First-principles data

orthorhombic CsBeF₃ (#19), (001) face, thickness t = 19.4 Å by HISS => calculated E_gap 9.18 eV
RaCd2As2 (P-3m1) by PET-MAD-S 1.6 (machine-learned potential) => V/N 29.1 Å³ per atom